First-principles data

compound	system	functional	widest H–Sn–I angle [degrees]
gaseous SnH3I⁻	doublet, anion of: trihydridoiodotin	ωB97X-D3(BJ)	153